First-principles data

r2SCAN meta-GGA predicts that the AlCr₄Nb₅ (101) surface (P4/mmm) (d_slab = 12.2 Å) has a net magnetization of 0.44 μB per atom. DFT-LDA gives Al₃CuCoRhHf₃ (P6̄) (remark: doubtful: the average over energy may be far from the value at the Fermi level itself, and can even change the other way) a density of states within about 0.4 eV of the Fermi energy of 0.427 states/eV per atom. r2SCAN meta-GGA predicts that the point defect Ge_P (site 1 of 2) in ordered GaP₀.₅As₀.₂₅Sb₀.₂₅ (P222₁) (sublattice concentration 1/8) has an a-axis lattice constant of 5.675 Å, a lattice constant b of 11.46 Å, a c of 5.660 Å, an average nearest-neighbor distance at the 4-coordinate dopant site of 2.453 Å and a volumetric strain based on volume per atom of 0.723 %. PET-OMAD-S (machine-learned potential) predicts that the point defect Mo_Te⁰ (3-fold site) in Mo₆BaTe₈ (R3̄) (30-atom supercell, referenced to the pure elements) has an E_form of 4.39 eV. r2SCAN meta-GGA predicts that the point defect V_Ru⁰ (site 2 of 2) in PtIrRuMo₃ (Amm2) (36-atom supercell, referenced to the pure elements) has an E_form of 3.04 eV. rVV10 gives the point defect I_Te (site 3 of 3) in SiTe (P3̄m1) (sublattice concentration 1/24) a density of states within about 0.4 eV of the Fermi energy of 0.197 states/eV per atom. r2SCAN+D4 gives the (010) surface of B3NPAs (Cm) (5.9 Å film) a conduction band minimum below the vacuum level of 4.16 eV. DFT (PBEsol) gives PdTiGe (P6₃mc) (remark: without LO-TO splitting) a highest-frequency Γ mode without LO–TO splitting of 258 cm-1. DFT-LDA gives the In₂Sc₂S (112̄0) surface (R3̄m) (d_slab = 5.2 Å) (remark: doubtful: it includes the strain energy of another functional's geometry) a specific surface energy of 1.11 J m⁻². sX-LDA predicts that the LiNaTe (100) surface (P4/nmm) (d_slab = 9.0 Å) has a conduction band minimum below the vacuum level of 2.65 eV. DFT (PBEsol) predicts that ordered Hf₀.₅Ti₀.₅Rh₃ (P4/mmm) has a density of states within about 0.4 eV of the Fermi energy of 0.902 states/eV per atom. r2SCAN+rVV10 gives a neutral Sc vacancy (next to 8 Au) in Sc4PtAu3 (Pmmm) (32-atom cell) a density of states within about 0.4 eV of the Fermi energy of 0.626 states/eV per atom. DFT (PBEsol) predicts that the Pt₅W (101̄0) surface (R32) (d_slab = 5.5 Å) has a mean nearest-neighbour distance of 2.536 Å, a film thickness (nucleus to nucleus) of 4.315 Å and a shortest interatomic distance of 2.422 Å. HSE06 hybrid DFT predicts that the point defect V_Pd⁰ (next to 8 Pd and 4 Pt) in Pd₃Pt₂ (I4/mmm) (25-atom supercell) has a density of states within about 0.4 eV of the Fermi energy of 1.138 states/eV per atom. HSE06 hybrid DFT predicts that Ag2HgSnS2Te2 (Fmm2) has a computed largest gap near EF of 0.304 eV and a computed electronic gap between occupied and empty levels of 0.304 eV. DFT-LDA gives the (110) surface of Ir8In (I4/mmm) (11.6 Å film) a density of states within about 0.2 eV of the Fermi energy of 1.257 states/eV per atom. DFT-LDA predicts that the point defect Nᵢ⁰ in Zn₄MgSr₂Si₃ (P4̄m2) (30-atom supercell) has a density of states within about 0.4 eV of the Fermi energy of 0.269 states/eV per atom. PET-MAD-S 1.6 (machine-learned potential) gives Mg5Rh4Pt (P4/mmm) a frequency of the lowest Γ-point optical mode (negative values denote imaginary frequencies) of 61.82 cm-1. In the lab, AlAs (zincblende, F-43m) shows an electron affinity of 3.51 eV (298 K). SCAN predicts that the AlAs (110) surface (d_slab = 8.0 Å) has a conduction band minimum below the vacuum level of 4.16 eV. BEEF-vdW predicts that the point defect V_La⁰ in GaYLa₂N (P4/mmm) (30-atom supercell) has a density of states within about 0.4 eV of the Fermi energy of 0.630 states/eV per atom. MS0 predicts that a neutral Bi vacancy in SrBi2O6 (P63/mcm) (36-atom cell) has a net μ_spin per cell of 5 Bohr magnetons and a maximum atom-resolved spin moment of 0.679 Bohr magnetons. r2SCAN+SOC gives the Al₃Ru₄W (100) surface (I4/mmm) (d_slab = 10.6 Å) a density of states within about 0.2 eV of the Fermi energy of 0.516 states/eV per atom. r2SCAN meta-GGA gives the point defect Cl_C (next to 4 Nb and 1 Ta) in ordered Ta₀.₅Nb₀.₅C (P3̄m1) (sublattice concentration 1/16) an a-axis lattice constant of 3.746 Å, a c of 8.945 Å, an average nearest-neighbor distance at the 5-coordinate dopant site of 2.553 Å and a volumetric strain based on volume per atom of 3.583 %. r2SCAN meta-GGA gives ZnPt₈La₃ (Cm) a density of states within about 0.4 eV of the Fermi energy of 0.445 states/eV per atom.